First-principles data

Crystal & Case & Functional & Remark & ΔE$_{mix}$ vs. isostructural 2D WTiTe$_4$ and 2D WTiSe$_4$ [meV per atom] \\
\hline
WTiTe$_2$Se$_2$ & 2D form & DFT (LDA) & doubtful: it includes the strain energy of another functional's geometry & -15.40 \\